Computed values

Er3CuGeS7 (P63), at 600 K / DFT (r2SCAN) / intragranular κ_lat along the a axis (grain size 100 nm): 0.80 W/m-K / lattice thermal conductivity κ_L of an individual 100 nm crystallite along the b axis: 0.80 W/m-K / lattice thermal conductivity along the c axis within a single 100 nm grain: 0.91 W/m-K
Y6IrO12 (R-3), at 300 K / DFT (r2SCAN) / intragranular κ_lat along the a axis (grain size 100 nm): 3.3 W/m-K / lattice thermal conductivity κ_L of an individual 100 nm crystallite along the b axis: 3.3 W/m-K / lattice thermal conductivity along the c axis within a single 100 nm grain: 4.1 W/m-K
KScO2 (No. 166), temp. 600 K / DFT (r2SCAN) / intragranular κ_lat along the a axis (grain size 100 nm): 4.6 W/m-K / lattice thermal conductivity κ_L of an individual 100 nm crystallite along the b axis: 4.6 W/m-K / lattice thermal conductivity along the c axis within a single 100 nm grain: 2.6 W/m-K
PdNb2O6 (C2/c), at 600 K / DFT (r2SCAN) / intragranular κ_lat along the a axis (grain size 100 nm): 1.9 W/m-K / lattice thermal conductivity κ_L of an individual 100 nm crystallite along the b axis: 2.0 W/m-K / lattice thermal conductivity along the c axis within a single 100 nm grain: 4.0 W/m-K
Y2ZnS4 (No. 62), temp. 600 K / DFT (r2SCAN) / intragranular κ_lat along the a axis (grain size 100 nm): 1.3 W/m-K / lattice thermal conductivity κ_L of an individual 100 nm crystallite along the b axis: 1.7 W/m-K / lattice thermal conductivity along the c axis within a single 100 nm grain: 1.6 W/m-K
Zn3Al2Se6 (No. 146), temp. 300 K / DFT (r2SCAN) / intragranular κ_lat along the a axis (grain size 100 nm): 2.9 W/m-K / lattice thermal conductivity κ_L of an individual 100 nm crystallite along the b axis: 2.9 W/m-K / lattice thermal conductivity along the c axis within a single 100 nm grain: 2.9 W/m-K
Zn2MnSe3 (No. 9), temp. 300 K / DFT (r2SCAN) / intragranular κ_lat along the a axis (grain size 100 nm): 5.3 W/m-K / lattice thermal conductivity κ_L of an individual 100 nm crystallite along the b axis: 4.8 W/m-K / lattice thermal conductivity along the c axis within a single 100 nm grain: 5.3 W/m-K
BaRuSbO6 (P312), at 600 K / DFT (r2SCAN) / intragranular κ_lat along the a axis (grain size 100 nm): 3.4 W/m-K / lattice thermal conductivity κ_L of an individual 100 nm crystallite along the b axis: 3.4 W/m-K / lattice thermal conductivity along the c axis within a single 100 nm grain: 1.4 W/m-K
BeSnAsP (No. 9), temp. 600 K / DFT (r2SCAN) / intragranular κ_lat along the a axis (grain size 100 nm): 5.1 W/m-K / lattice thermal conductivity κ_L of an individual 100 nm crystallite along the b axis: 4.8 W/m-K / lattice thermal conductivity along the c axis within a single 100 nm grain: 5.0 W/m-K
Rb2PtF6 (No. 164), temp. 300 K / DFT (r2SCAN) / intragranular κ_lat along the a axis (grain size 100 nm): 0.94 W/m-K / lattice thermal conductivity κ_L of an individual 100 nm crystallite along the b axis: 0.94 W/m-K / lattice thermal conductivity along the c axis within a single 100 nm grain: 0.80 W/m-K
SrBiCuSe3 (No. 11), temp. 300 K / r²SCAN+rVV10 / intragranular κ_lat along the a axis (grain size 100 nm): 0.71 W/m-K / lattice thermal conductivity κ_L of an individual 100 nm crystallite along the b axis: 1.2 W/m-K / lattice thermal conductivity along the c axis within a single 100 nm grain: 0.58 W/m-K
Nb2O3 (No. 15), temp. 600 K / DFT (r2SCAN) (remark: metallic, and in good metals electrons carry most of the heat; by r2SCAN, their part is 11 W/(m K) at 300 K; the lattice part leaves out scattering by electrons, so may be too high) / intragranular κ_lat along the a axis (grain size 100 nm): 7.0 W/m-K / lattice thermal conductivity κ_L of an individual 100 nm crystallite along the b axis: 7.8 W/m-K / lattice thermal conductivity along the c axis within a single 100 nm grain: 6.9 W/m-K